DFT results

At the r2SCAN+rVV10 level, the reaction NH2* + BuNH2 → C4H10N* + NH3 (BuNH2 = butylamine) on a-Si3N4 surface bearing 4.3 NH2 groups and 4.3 NH groups per nm² (1.16 nm² supercell) (remark: its edge-sharing tetrahedra may be unusually reactive; one patch of a glass that a learned potential made; the slab has a lower form) shows a d_Si-N (new bond, product state) of 1.72 Å.